Crystal, Symmetry, System, expt., Theory, Remark, Result
cinnabar CdTe, P3121, "(10-10) surface, 13.1 Å film", CdTe (F-43m): ionisation energy 5.7 eV, PBEsol, -, ionization energy 4.6 eV
Pb2SSe, R-3m, "neutral missing Se atom, vs. pure elements, 28 atoms/cell", -, LDA, doubtful, formation energy 2.2 eV